Q: What does PET-OMat-S (machine-learned potential) give for the (1 0 0) tetragonal YOF surface (t_film = 9.5 Å)?
A: The γ_surf is 1.01 J m⁻².